Simulation summary

cubic sodium niobium fluoride NaNbF₆ in Fm3̄m
functional: r2SCAN+U
density: 2.62 g/cm³
energy above competing phases: -60 meV/atom